According to HSE, orthorhombic ZnTaNbN4 [Imma, No. 74] (remark: doubtful: it includes the strain energy of another functional's geometry) has an excess enthalpy over a mechanical mixture of Fd-3m ZnTa2N4 and Fd-3m ZnNb2N4 of -0.761 meV atom⁻¹.